We ran HSE on a (001) slab of lithium iron tin oxide LiFeSn2O6 [C2/c] (slab thickness = 11.0 Å) (remark: not the ground state) and found that its IP is 7.5 eV.
We ran r²SCAN on the (10-10) surface of Y3As2Bi [P-3m1] (10.7 Å film) and found that its surface energy per unit area is 1.6 J/m2.
We ran GGA-PBEsol on the V_Sn (q = 0) defect in a sheet of tin platinum oxide SnPtO4 (cell size N_atoms = 36) (remark: doubtful: two programs disagree under PBEsol) and found that its total magnetic moment per cell is 2.066 Bohr magnetons and its maximum local spin moment is 0.207 Bohr magnetons.
When the As_O defect (5-fold site) in strontium zirconium oxide Sr2ZrO4 [Pbam] (sublattice concentration 1/16) is calculated with BLYP, the total magnetic moment per cell is 1.001 Bohr magnetons and the maximum local spin moment is 0.355 Bohr magnetons.
We ran GGA-PBEsol on the (110) surface of IrRhZnSn [F-43m] (4.4 Å film) and found that its theoretical bandgap energy is 0.0 eV.
When the V_O (q = 0) defect (site 5 of 6) in ordered Hf0.75Zr0.25O2 [Amm2] (24-atom cell, chemical potentials of the pure elements) is calculated with DFT-LDA (remark: doubtful: it includes the strain energy of another functional's geometry), the energy of formation is 7.0 eV.
When a (100) slab of Co-Ag-Cu compound CoAgCu [C2/m] (slab thickness = 11.9 Å) is calculated with HSEsol (remark: doubtful: it includes the strain energy of another functional's geometry), the surface energy per unit area is 1.3 J/m2.
We ran MACE-MPA-0 (machine-learned potential) on the Fe-Pd-Ag compound Fe2Pd8Ag [C2/m] and found that its ΔE_f is -0.1 eV per atom.
When Cs2Fe4Sb3P [Amm2] is calculated with TM, the density of states within about 0.4 eV of the Fermi energy is 0.679 states/eV per atom, the spin polarisation near the Fermi level is -35.39 % and the maximum local spin moment is 1.183 Bohr magnetons.
When a (100) slab of Zn3S2Te [Imm2] (slab thickness = 9.9 Å) is calculated with HSE, the surface energy per unit area is 0.3 J/m2.
We ran GGA-PBEsol on a (101) slab of Ta-Mo-Rh compound Ta3Mo2Rh [P4/mmm] (slab thickness = 9.1 Å) and found that its E_vac − E_F is 3.7 eV.
We ran HSE on a (10-10) slab of Mn-Ni-Zn compound MnNi3Zn2 [P-3m1] (slab thickness = 7.0 Å) and found that its magnetization M is 1.0 Bohr magnetons per atom.